Computed values

1. ZnP4O11 (P-1): r²SCAN K0 36 GPa
2. LiCaBO3 (Pbca): r²SCAN n(B 2p) per atom summed over filled states 1.1, centre of gravity of the occupied B 2p states with respect to the top of the valence band -4.13 eV, n(O 2p) per atom summed over filled states 5.1, centre of gravity of the occupied O 2p states with respect to the top of the valence band -2.38 eV
3. Nb5Rh6Ga (#71): r²SCAN R at λ = 450 nm 57 %, R at λ = 550 nm 57 %, R at λ = 633 nm 60 %, R at λ = 650 nm 60 %
4. GdCuSn (P63mc): r²SCAN ρλ along the worst axis 144 ×10⁻¹⁶ Ω m²
5. Nb2VS6 (#12): HSE06 calculated smallest valence-to-conduction band separation at the same k-point 0.27 eV
6. C14H10N8S2 (#2): r2SCAN+rVV10 shifted to the HSE06 gap direct absorption edge (α = 1 μm⁻¹) 4.01 eV, calculated absorption onset energy minus bandgap 0.14 eV, direct absorption edge (α = 10 μm⁻¹) 4.72 eV, direct absorption coefficient at 589 nm 0.00 per μm, ideal solar cell efficiency for a 0.5 μm thick absorber with direct absorption only 0.0 %
7. BaRuIn2Ga (#123): r²SCAN lightness (L*) 74, CIE 1976 a* coordinate 3, b* 0.00, chroma C* 3
8. VCoRhGe (#119): r²SCAN Co–Ge nearest-neighbor distance 2.59 Å, V–Co nearest-neighbor distance 2.59 Å, V–Rh nearest-neighbor distance 2.59 Å
9. K4U3S10 (I4mm): r2SCAN+rVV10 heat of formation -1.52 eV per atom
10. C22H28Cl6O2Sn2 (#2): r2SCAN+rVV10 energy above the convex hull 128 meV/atom, energy of cohesion 4.53 eV per atom, crystal density 1.95 g/cc, ΔHf (incl. SOC) -0.276 eV per atom
11. CsCl-type CoSi (Pm-3m): r²SCAN absorption cross section per unit volume of a small sphere in water from 400 to 700 nm 13 μm²/μm³, absorption cross section per unit volume of a small sphere in water from 700 to 1350 nm 5.7 μm²/μm³
12. K3BiS3 (#198): r2SCAN+rVV10 centre of gravity of the occupied S 3p states with respect to the top of the valence band -0.92 eV